Computed values

We ran DFT (r2SCAN) on Ba2YO4 (I4/mmm) and found that its energy of formation is -2.9 eV/atom.

When Ag2ZnSnS4 (Pc) is calculated with DFT (r2SCAN), the shear modulus is 17 GPa and the Young's modulus is 48 GPa.

We ran r²SCAN+rVV10 on CaY2BiTe2 (Immm) and found that its energy of formation is -1.5 eV/atom.

When the (10-12) Mo2Tc surface (P-3m1) is calculated with r²SCAN+rVV10, the work function is 4.8 eV.

When Ba6Sr4Mg2Ga2OsTa2W3O30 (Immm) is calculated with r²SCAN+U, the energy of formation is -2.9 eV/atom.

When TaZn2Ga (P4/mmm) is calculated with DFT (r2SCAN), the density is 10.67 g/cm³, the energy above competing phases is -4 meV/atom, the cohesive energy is 3.62 eV/atom and the states at Fermi level is 0.18 per eV per atom.

We ran DFT (r2SCAN) on the (001) FeAl2Si surface (P4_2/mnm) and found that its surface energy is 1.6 J/m2.

We ran DFT (r2SCAN) on the (111) surface of Ta3Ge (Cmcm) and found that its surface energy is 2.7 J/m2.

When ScNi (Pm-3m) is calculated with r²SCAN, Reuss's bound at 300 K, the Reuss bulk modulus at 300 K by r2SCAN is 111.6 GPa.

We ran DFT (r2SCAN) on KNbS2 (P6_3/mmc) and found that its density is 4.04 g/cm³, its energy above competing phases is -5 meV/atom and its cohesive energy is 4.69 eV/atom.

We ran HSE06 with independent particles on Mg2Pd3O8 (C2/m) (wavelength: 193) and found that its absorption coefficient at 193 nm on HSE06's bands is 130.26 per μm, its electronic permittivity by independent particles on HSE06's bands is 5.97 and its Abbe number on HSE06's bands is 9.7.

When HfZrNbAl (Amm2) is calculated with DFT (r2SCAN), the energy of formation is -0.2 eV/atom.